Q: What does r2SCAN with HSE06 band edges give for Ni_W in tungsten oxide (WO3) (No. 113) (remark: further charges may be stable; The perfect crystal gains by a distortion that a defect or a carrier set off in another calculation, so it is probably unstable at 0 K, and these numbers are for the undistorted form)?
A: The unpaired-spin count for q = -2 is 4, the unpaired-spin count for q = -3 is 1 and the unpaired-spin count for q = -4 is 2.